According to N12-SX, ordered K₀.₅Cs₀.₅MgP in P4mm has a theoretical band-gap energy of 2.14 eV. At the DFT-HSE06 level, scandium aluminate (ScAlO₃) in Pm3̄m shows a theoretical band-gap energy of 2.85 eV. According to DFT-HSE06, ordered AlP₀.₂Sb₀.₈ in R3m has a theoretical band-gap energy of 0.94 eV. According to DFT-r2SCAN, CaAu₄ZnIn in I4̄m2 has a theoretical band-gap energy of 0.00 eV. According to HISS+SOC, ordered In₀.₇₅Ga₀.₂₅As₀.₇₅Sb₀.₂₅ in Pm (+1.5% uniaxial strain along [001]) has a theoretical band-gap energy of 0.15 eV. At the HSE06+D3(BJ) level, seleninyl fluoride (SeOF₂) in Pca2₁ (at 2 GPa) shows a theoretical band-gap energy of 5.29 eV. According to optB86b-vdW, Au₄CuIn in C2/m has a theoretical band-gap energy of 0.00 eV. According to MS-PBEl, ScLiGa₂ in R3̄m has a theoretical band-gap energy of 0.00 eV.